First-principles data

PBEsol run on low-cristobalite SiO2(101) (single-silanol coverage: 4.9 nm⁻²), band of the umbrella of CH3 bonded to O (3 modes per cell) at the reacting site after the step O-H* + Hf(OMe)4 → O-Hf(OMe)3* + MeOH, 1.6 nm² supercell (remark: not checked against measurements; the product may have lower forms) finished: per-cell infrared absorption intensity for light polarized normal to the surface = 0.5 km/mol
PBEsol run on clean 2×1-reconstructed Si(001) surface, band of the scissor of SiH2 bonded to two Ge (one mode per cell) at the reacting site after the step SiH2(g) → SiH2* (at neighbouring atoms of two dimers in one row (bare Ge and bare Ge)), 2.4 nm² supercell (remark: not checked against measurements; the product may have lower forms; rough, from few k-points) finished: total in-plane IR intensity per cell (both components added) = 170 km/mol